{"compound": "RhCl₃ on the (111) surface of rhodium precovered with 9.9 CO species per nm²", "system": "1.01 nm² cell", "method": "r2SCAN+rVV10//rev-vdW-DF2", "remark": "the same calculation in rev-vdW-DF2 missed its lab check on clean surfaces; an adsorbed state may be short-lived; it may split as it lands; the slab's lower magnetic state isn't used", "change in adsorption energy relative to the clean surface (positive = weaker binding) [eV]": 2.85}
{"compound": "MoCp2Cl2 adsorbed on Mo(110) precovered with 11.4 O per nm²", "system": "1.75 nm² cell", "method": "RPBE//rev-vdW-DF2", "remark": "the same calculation in rev-vdW-DF2 missed its lab check on clean surfaces; an adsorbed state may be short-lived; it may split as it lands; the layer has a lower arrangement that the search missed; it binds differently on the clean surface", "change in adsorption energy relative to the clean surface (positive = weaker binding) [eV]": 0.01}
{"compound": "atomic H adsorbed on Ru(10-15) precovered with 8.9 H per nm²", "system": "1.69 nm² cell", "method": "optB88-vdW//rev-vdW-DF2", "remark": "the same calculation in rev-vdW-DF2 missed its lab check on clean surfaces; the clean surface's cell may differ in width", "change in adsorption energy relative to the clean surface (positive = weaker binding) [eV]": 0.19}
{"compound": "SiH₃CH₃ on Si-terminated C54 TiSi₂(111) with a preadsorbed fluorine density of 15.4 × 10¹⁴ atoms/cm²", "system": "1.36 nm² cell", "method": "optB88-vdW//rev-vdW-DF2", "remark": "the same calculation in rev-vdW-DF2 missed its lab check on clean surfaces; the surface itself rearranges; the layer rearranges into a lower form than its reference; the layer has a lower arrangement that the search missed; may include a further rebuilding of the surface; it binds differently on the clean surface", "change in adsorption energy relative to the clean surface (positive = weaker binding) [eV]": 0.05}
{"compound": "Al(CH3CH(CH2)CH3)3 adsorbed on Al/Sc-terminated Al3Sc(111) precovered with 2.0 acac per nm²", "system": "2.03 nm² cell, acac: acetylacetonate", "method": "r2SCAN+rVV10//rev-vdW-DF2", "remark": "the same calculation in rev-vdW-DF2 missed its lab check on clean surfaces; it binds differently on the clean surface", "change in adsorption energy relative to the clean surface (positive = weaker binding) [eV]": 0.66}
{"compound": "SiH₃SiH₂SiH₂ adsorbed on the Ni/Si-terminated (111) surface of NiSi precovered with 1.9 dmap per nm²", "system": "1.54 nm² cell, dmap: 1-dimethylamino-2-propoxide", "method": "rev-vdW-DF2", "remark": "this method missed its lab check on clean surfaces; the layer has a lower arrangement that the search missed; the clean surface's cell may differ in width", "change in adsorption energy relative to the clean surface (positive = weaker binding) [eV]": 0.04}
{"compound": "H₂_ad on the iridium (111) facet already bearing Cp ligands at a surface density of 2.5 nm⁻²", "system": "1.61 nm² cell", "method": "optB88-vdW//rev-vdW-DF2", "remark": "the same calculation in rev-vdW-DF2 missed its lab check on clean surfaces; the clean surface's cell may differ in width", "change in adsorption energy relative to the clean surface (positive = weaker binding) [eV]": -0.08}